Compound  Symmetry  Case  Theory  Remark  Result
HfO<sub>2</sub> on SiO<sub>2</sub>/Si(001)  -  O atom (bonded to 3 Hf at 1.97 to 2.08 Å; 3.0 Å from the defect's centre; 0.6 Å into the amorphous HfO2 from the SiO2/HfO2 interface nearest the channel's upper face) at an O vacancy (charge +2; 1.6 Å into the amorphous HfO2 from the SiO2/HfO2 interface nearest the channel's upper face) in a stack  HSE06 ΔSCF  atoms' shifts narrowly missed their lab check; one small model of the interface; includes a wider rearrangement of the stack; atoms move off their sites; the defect has rebonded away from its first site; a final state kept from drawing electrons into an empty level; not converged with the cell's size  O 1s binding energy shift with respect to the same atom without the defect 0.00 eV
NH<sub>2</sub>/NH-terminated β-Si<sub>3</sub>N<sub>4</sub>(0001) (6.0 and 6.0 nm⁻², respectively)  -  reaction N-Zr(NH2)(NMe2)2* + NH3 → N-Zr(NH2)2(NMe2)* + HNMe2 (co-reactant's ligand exchange; following N-H* + Zr(NMe2)4 → N-Zr(NMe2)3* + HNMe2 and then N-Zr(NMe2)3* + NH3 → N-Zr(NH2)(NMe2)2* + HNMe2; the grafted Zr is bonded to one NH and one NH2 of the surface), 1.50 nm² cell  transition-state theory on HSE06-D3(BJ)//r2SCAN+rVV10 with a CCSD(T) cluster correction  r2SCAN+rVV10 missed its lab check on barriers; the products lie above the transition state  log10(k/s⁻¹) from the adsorbed state at 300 °C 5.8; log10(k/s⁻¹) from the adsorbed state at 400 °C 6.9
Si3H8 adsorbed on Si-terminated NiSi2(111) precovered with 7.8 CO per nm²  -  1.15 nm² cell  RPBE//rev-vdW-DF2  the same calculation in rev-vdW-DF2 missed its lab check on clean surfaces; the surface itself rearranges; the layer rearranges into a lower form than its reference; an adsorbed state may be short-lived; the layer has a lower arrangement that the search missed; the layer is metastable  E<sub>ads</sub> (negative if bound) 0.39 eV; ΔE<sub>ads</sub> relative to the clean surface (positive = weaker adsorption) 0.10 eV
α-cristobalite SiO2(101) with 4.9 single silanols per nm²  -  gain peak (mostly the symmetric C-H stretch of CH3 bonded to O) in the infrared difference spectrum (after less before, reacting groups only, field normal to the surface, 20 cm-1 line width) of the step O-H* + Si(nPr)(OMe)3 → O-Si(OMe)3* + C3H8, 1.6 nm² cell  r2SCAN+rVV10  such values missed their lab check in r2SCAN+rVV10; the product may have lower forms  harm. freq. 3017 cm-1
uncoated AlN(10-10) substrate  -  ordered monolayer of the sulfonic acid C10H5F17O3S (R-SO3H → RSO3* + H*, R = 1H,1H,2H,2H-perfluorodecyl, H* on a surface anion), 3.24 molecules per nm², 1 per cell  rev-vdW-DF2  this kind of calculation missed its lab check; such tilts were far too large  tilt angle of the tails relative to the surface normal 37 degrees
interstitial hydrogen in amorphous indium aluminum oxide (In:Al = 2:1)  -  12 sampled sites that can trap electrons, Fermi level at the conduction band minimum  DFT-r2SCAN  a learned potential made the glass; not checked against measurements  fraction of sites with stable charge state +1 100 %
the transition state for diffusion of H into the Pd(111) surface  -  the most weakly bound atom of an adsorbed layer of 15.1 H atoms/nm² (9 per cell), with the others left on the surface, between its most stable site on the surface and that up to 2.15 Å deep  rev-vdW-DF2  -  maximum displacement d<sub>max</sub> of any host atom in response to all H in the supercell 0.11 Å; total host strain energy E<sub>strain</sub> from all H atoms in the cell 0.14 eV
P vacancy near the pseudomorphic In<sub>0.5</sub>Ga<sub>0.5</sub>P/GaAs(001) interface  -  3.5 Å into the In0.5Ga0.5P from interface 1, at a site bonded to 2 Ga + 2 In  DFT-HSE06  one site in one model; this method missed its lab check  isotropic 69Ga hyperfine parameter at the most spin-polarized atom in charge state 0 2027.2 MHz
Ni(cyclo[C(CHCH<sub>3</sub>)CHCHCHCH])* dissociation on Al-terminated Ni<sub>2</sub>Al<sub>3</sub>(10-11) (forming Ni* + cyclo[C(CHCH<sub>3</sub>)CHCHCHCH]*)  -  -  rev-vdW-DF2  this method puts whole depositions too far uphill  ΔE of reaction with adsorbates at infinite separation 0.60 eV
SiGe (F-43m) with Be on 6.25% of the Ge sites (1.5×10²¹ cm⁻³)  -  ordered alloy, periodic array of neutral dopants, at the undoped r2SCAN lattice, no spin-orbit coupling  HSE06 on r2SCAN geometries  not checked against measurements  doped-to-undoped band velocity ratio at the Fermi surface, corrected for supercell band folding 1; Bloch character of the unfolded band at the Fermi energy 84 %; Be-projected weight of the band at E<sub>F</sub> 3.7 %; contribution of the replaced host atom to the band at the Fermi surface before doping 3.7 %
Si(100)-(2×1), with one NH2 and one H on each dimer, and every NH2 on the same side of the row  -  recoil ejection of Si from the surface, kick along the outward normal to the Si atom, which has 4 Si-Si bonds to the surface and lies 3.49 Å below the highest atom, 1.18 nm² cell at 0 K  r2SCAN+rVV10 on r2SCAN geometries  the same calculation in r2SCAN missed its lab check on differences between elements' cohesive energies  rigid dissociation energy for loss of neutral Si (no atoms relaxed) 9.07 eV
hexagonal niobium disilicide (NbSi<sub>2</sub>)  No. 180  Ir diffusion by exchange with a vacancy, on Si's site, paired with a vacancy of Si  RPBE on r2SCAN geometries  the same calculation in r2SCAN missed its lab check  Q at fixed vacancy concentration 0.38 eV
uncovered (110) face of molybdenum  -  surface Mo atom (bonded to H and 10 Mo, and to Si of the adsorbate; level with the adsorbate-free surface's top heavy atom; one of 2 alike) beside intact adsorbed SiH3(NMe2), coverage 0.89 per nm²  r2SCAN+rVV10  at best metastable, as a reacted form is lower  bonded Mo–H distance 1.82 Å; min. Mo-Mo bond distance 2.71 Å; length of the longest molybdenum–molybdenum bond 3.16 Å; Mo(surface)-Si(adsorbate) bond distance 2.54 Å
reaction Al(iPr-amd)Cl* → AlCl* + iPr-amd* on Al-terminated NiAl(100)  -  iPr-amd: N,N'-diisopropylacetamidinate  rev-vdW-DF2  this method puts whole depositions too far uphill  ΔE of reaction with adsorbates at infinite separation -0.30 eV
second transition state of Si-O bond rupture in the wet etching of SiO<sub>2</sub> by aqueous HF<sub>2</sub>⁻ (cluster model SiF<sub>3</sub>-OSi(OH)<sub>3</sub>)  -  2 further explicit waters, etchant at 1 mol/L, associative path; at this point: Si-F forms and H transfer  B3LYP-D4/C-PCM  -  interatomic distance r(Si-O) for the bond to the departing group 1.689 Å; magnitude of the imaginary vibrational frequency 136 cm-1; bond-forming Si–F distance 2.336 Å; ∠(forming bond, bond to LG) 84 degrees
hydroxylated (1-102) surface of α-Al<sub>2</sub>O<sub>3</sub> with OH coverages of 4.1 nm⁻² (terminal) and 4.1 nm⁻² (bridging)  -  surface Al atom (bonded to 6 O; 1.6 Å below the adsorbate-free surface's top heavy atom) beside reacted HF (split into F (on Al) and H (on O)), coverage 0.82 per nm²  r2SCAN+rVV10  other products may be lower  length of the shortest aluminum–oxygen bond 1.78 Å; longest Al–O bond 2.03 Å
reaction of Pt(CH<sub>2</sub>CHCH<sub>2</sub>)<sub>2</sub> with HI to form Pt(CH<sub>2</sub>CHCH<sub>2</sub>)I and CH<sub>3</sub>CHCH<sub>2</sub> in the gas phase  -  -  ωB97X-D3(BJ)  -  reacting Pt-C bond length in reactant 1 2.11 Å; BO_Mayer(Pt–C) of the reacting bond in reactant 1 1.77; Pt Hirshfeld charge (first reactant) 0.27 e; second reactant's reacting H–I bond length 1.61 Å; Mayer bond order of the reacting H-I bond in the second reactant 0.99
a-InGaZnO (In:Ga:Zn = 1:2:1)  -  99 O atoms, defect-free, quenched sample 6  DFT-r2SCAN  not checked against measurements; a learned potential made the glass  average initial-state O 1s binding energy shift of the 15 atoms bonded to 2 Ga and 1 Zn, relative to the average over all O atoms 0.08 eV; site-averaged O 1s binding energy shift ΔE<sub>B</sub> neglecting final-state effects for the 5 atoms with a first coordination shell of 3 Ga, relative to the overall O average 0.24 eV; average initial-state O 1s binding energy shift of the 4 atoms bonded to 1 Ga and 2 Zn, relative to the average over all O atoms -0.32 eV; average initial-state O 1s binding energy shift of the 4 atoms bonded to 2 In and 1 Ga, relative to the average over all O atoms 0.11 eV; average O 1s binding energy of the 5 atoms bound to 2 In, 1 Ga and 1 Zn relative to that of all O atoms (initial-state approximation) -0.03 eV; average initial-state O 1s binding energy shift of the 4 atoms bonded to 2 In and 2 Zn, relative to the average over all O atoms -0.19 eV
clean Ir(111) single-crystal surface  -  ordered monolayer of the amine C18H39N (R-NH2 → RNH2*, R = octadecyl), 4.49 molecules per nm², 2 per cell  optB88-vdW on rev-vdW-DF2 geometries  not checked against measurements; a thicker slab probably binds a little more strongly  energy change per molecule on reaction of the gas with the uncoated surface (negative if energy is released) -3.12 eV
monoclinic indium gallium zinc oxide (InGaZnO<sub>4</sub>)  No. 10  Li-W pair (LiZn–WIn), Ga and Zn ordered in rows, charge +1, spin 1/2, on the In site with 6 O at a mean 2.19 Å, about C1 symmetry, nucleus: Zn with 4 O at 1.94 to 2.06 Å, 3.51 Å from the atom with the most spin  DFT-HSE06  sensitive to the k-mesh; the isotropic part lacks core polarization  ⁶⁷Zn isotropic hyperfine interaction A<sub>iso</sub> 4.36 MHz; ⁶⁷Zn dipolar hyperfine coupling T (A∥ = a<sub>iso</sub> + 2T) 0.28 MHz
Ga3AlP4  P-43m  Li on Ga's site, an ordered alloy  DD-RSH-CAM  may be too deep  zero-phonon line energy E<sub>ZPL</sub> for capture of an electron by the defect with charge -1 1.62 eV; relaxation energy for electron capture in charge state -1 0.37 eV; average phonon energy for electron capture in charge state -1 34 meV; Huang–Rhys factor (lower bound) for electron capture in the -1 charge state 10.9; classical barrier for nonradiative electron capture in the -1 charge state 1.05 eV; peak photon energy emitted if electron capture by the -1 charge state is radiative 1.25 eV
bilayer of GaSe-type GaInS2 (S-Ga-In-S from the bottom) on PtSe2 in AbC AccA stacking  -  sites lettered from the bottom, anions in capitals, strained to a common lattice  HSE06 on r2SCAN+rVV10 geometries  not checked against measurements  energy of the top of the valence band measured from the vacuum level on the upper side, at 0.24 of the distance from Γ to K -6.438 eV; wavefunction weight on layer 1 from the bottom at the valence band edge E<sub>v</sub> 73 %; wavefunction weight on layer 2 from the bottom at the valence band edge E<sub>v</sub> 27 %; E<sub>C</sub> − E<sub>vac</sub> (vacuum above, CBM at k = Γ + 0.44(M − Γ)) -4.482 eV; contribution of layer 1 from the bottom to the conduction band minimum 96 %; contribution of layer 2 from the bottom to the conduction band minimum 4 %
the reaction Al(CH3O)(CH3)2* → Al(CH3O)(CH3)* + CH3* on Al-terminated D023-ZrAl3(110)  -  -  harmonic transition-state theory on RPBE//rev-vdW-DF2  no saddle, as the path falls straight to the products  base-10 logarithm of the forward reaction rate constant in s⁻¹ at 200 °C 13.0; base-10 logarithm of the forward reaction rate constant in s⁻¹ at 300 °C 13.1; base-10 logarithm of the forward reaction rate constant in s⁻¹ at 400 °C 13.1; log10 of the reverse rate coefficient in s⁻¹ per surface site at 300 °C, for unit coverages of the reacting species 9.7; common logarithm of the reaction probability per molecule striking the surface from the gas at 300 °C 0.0
monoclinic hafnium(IV) oxide  No. 14  Sc-Y pair (ScHf–YHf), charge -1, spin 1/2, about C1 symmetry, nucleus: O with 3 Hf at 2.04 to 2.18 Å, 2.7 Å from the atom with the most spin  PBEsol on HSE06 geometries  this charge is never the stable one; the sign means little, as η is near 1  ¹⁷O nuclear quadrupole coupling e²Qq/h -1.41 MHz
a-Ga-Zn-O (cation ratio Ga:Zn = 1:5)  -  Zn atom (bonded to 4 O; 3.52 Å from the defect) at an O vacancy (charge +2; the missing O was bonded to 1 Ga and 3 Zn; nearest metals Zn at 1.8 Å, Zn at 2.1 Å, Zn at 2.3 Å, Ga at 2.5 Å and Zn at 3.2 Å)  DFT-r2SCAN  not checked against measurements; a learned potential made the glass; without the cell's charged background, about 0.2 eV higher per unit of positive charge; with the core hole its sign may differ  initial-state Zn 1s core-level binding energy shift relative to the Zn average in the defect-free film -0.03 eV; ΔE<sub>B</sub>(Zn 1s, initial state) with respect to the same site in the defect-free cell 0.25 eV
zinc-blende ZnSe  F-43m  As on Se's site, charge -1, no free-carrier scattering, 1e20 defects/cm³  HSE06 (partly with r2SCAN force constants) + T-matrix and Boltzmann transport  the same calculation in r2SCAN missed its lab check on dopants that give free carriers; the defect's scattering is probably a little low; the change in the bonds probably reaches beyond the atoms calculated  κ<sub>lat</sub> at 300 K with boundary scattering (L = 20 nm) 3.95 W m⁻¹ K⁻¹; κ<sub>lat</sub> at 300 K with boundary scattering (L = 100 nm) 7.86 W m⁻¹ K⁻¹; κ<sub>lat</sub> at 300 K with boundary scattering (L = 1000 nm) 13.0 W m⁻¹ K⁻¹
a shorted capacitor of wurtzite ZnO (0001) between WSi2(110) electrodes  -  8 cation planes thick, tetragonal WSi2 strained to fit the film, abrupt single-domain model, at the interface that the polarization points away from  r2SCAN+rVV10  not checked against measurements; the electrode is strained by up to 5.8%  density of atomic contacts across the interface between film-side Zn and electrode-side W 6.3 per nm²; shortest distance from a film zinc atom to an electrode tungsten atom 3.15 Å; average Zn–W contact length (Zn in the film, W in the electrode) 3.30 Å
InAlP2 (P-4m2) with Si on 6.25% of the P sites (1.4×10²¹ cm⁻³)  -  ordered alloy, periodic array of neutral dopants, at the undoped r2SCAN lattice, no spin-orbit coupling  TASK on r2SCAN geometries  the same calculation in HSE06 missed its lab check  optical effective mass m*<sub>opt</sub> (undoped host, rigid bands, same hole concentration) 0.676 m₀; unscreened plasma energy of the undoped host in the rigid-band approximation at the same hole concentration 1.67 eV
non-crystalline SiBCN with 8 atom % H (represented by Si<sub>28</sub>B<sub>24</sub>N<sub>54</sub>C<sub>8</sub>H<sub>10</sub>)  -  one Xe atom, at one cell's lowest site, centred 3.05 Å from the nearest atom of the undisturbed glass, closest contact Xe to N 3.22 Å  PBE0-D3(BJ) on r2SCAN+rVV10 geometries  not checked against measurements; the glass is a bond-switching model; bonds of the glass change; counted from a lower form of the glass  ΔE<sub>sol</sub> (free gas → dissolved state, negative if exothermic) -0.30 eV
wz-AlN:Zn,Ti with 16.7% Zn and 16.7% Ti as percentages of all cation sites  -  (0001) film at 0% biaxial strain, one quasi-random Al32Zn8Ti8N48 cell, lowest unconstrained path found for polarization reversal in 48 formula units  r2SCAN+rVV10  not checked against measurements  barrier height for polarization switching 91.1 meV per formula unit
hexagonal wurtzite ZnO with 2.08% anion-site S doping  -  stress-free, Zn48O47S cell, uniform polarization reversal through the layered hexagonal structure  DFT-PBEsol  the same calculation in r2SCAN+rVV10 missed its lab check; real films switch at far lower fields  intrinsic E<sub>c</sub> from the steepest slope of the path (forward) 19.7 MV/cm; backward intrinsic coercive field (maximum-slope estimate from the switching path) 19.7 MV/cm
hexagonal elemental ruthenium (Ru)  No. 194  cleavage along a (0001) plane doped with Pt at Ru sites, 3.95 Pt per nm² or 1 per 4 primitive cells of the plane, neutral cell, cut between atomic planes 2.13 Å apart  RPBE on rescaled r2SCAN geometries  the same calculation in r2SCAN missed its lab check  change in relaxed cleavage energy per platinum atom (energy of segregation from the crystal to the cleaved surface, negative means embrittlement) -0.79 eV; relative change in relaxed work of separation with respect to the pure crystal -10.0 %